Calculated properties

Pt2HfSc2 [P-3m1] | HSE06 | density of states within about 0.2 eV of the Fermi level 0.292 states/eV per atom
Ag2MnZrSe4 [Fmm2] | r²SCAN | bulk modulus 51 GPa
Mo4Ta [I4/m] | AM05 | density of states within about 0.2 eV of the Fermi level 0.481 states/eV per atom
Ga5InB2Sb8 [R3m], -2% uniaxial strain along [11-20] | HISS | energy relative to the unstrained cell 3.053 meV/atom | uniaxial stress, positive in tension -2.021 GPa
PtFeSrP2 [I-4m2] | PBEsol (remark: without LO-TO splitting) | highest zone-center phonon 388 cm-1
CsAuF6 [R-3m], +1% biaxial strain in the (0001) plane, other dimensions held | r2SCAN+SOC | energy relative to the unstrained cell 0.455 meV/atom | mean in-plane stress, positive in tension 0.375 GPa
AuNiTi2 [P4mm], +1.2% biaxial strain in the (100) plane | PBEsol | density of states within about 0.2 eV of the Fermi level 0.759 states/eV per atom | mean Fermi velocity 2.891 10⁵ m/s | energy relative to the unstrained cell 2.335 meV/atom | mean in-plane stress, positive in tension 2.097 GPa
Ti3S2O4 [C2/m] | r2SCAN+D3(BJ) | volume 15.2 Å³/atom